First-principles data

formula	space group	system	method	remark	separation between the tungsten atom and each of its 4 nearest phosphorus atoms [Å]	W–P stretching force constant for the 4 nearest P neighbors [eV/Å²]
zincblende GaP	F-43m	W<sub>Ga</sub> defect, in the q = -1 charge state	PBEsol	from a small supercell, whose images affect the defect strongly	2.31	12.5